First-principles data

ordered Sr$_{0.5}$Ca$_{1.5}$Ga [P4mm, tetragonal] was studied in HSE06, where its E$_{f}$ equals -0.3 eV/atom.